zinc-blende GaAs (F-43m), O on As's site next to S on As's site, charge +1, spin 1/2, about Cs symmetry, nucleus: S with 4 Ga at 2.44 to 2.50 Å, part of the defect, 2.5 Å from the atom with the most spin by r2SCAN on HSE06 geometries (remark: this charge is never the stable one; the isotropic part lacks core polarization) → A$_{iso}$(³³S) 27.1 MHz, ³³S axial hyperfine coupling constant b (where A∥ = a + 2b) 4.89 MHz